Q: What does HSE06 on r2SCAN geometries give for a Ga atom (bonded to 4 O; 3.61 Å from the defect) at an O vacancy (charge 0; the missing O was bonded to 3 In; nearest metals In at 1.9 Å, In at 2.0 Å, In at 2.1 Å, Zn at 2.9 Å and Ga at 3.4 Å) in a-InGaZnO₄ model prepared by cooling at 3 K/ps (remark: such values missed their lab check; a learned potential made the glass)?
A: The quadrupole coupling C_Q of ⁷¹Ga is 12.7 MHz.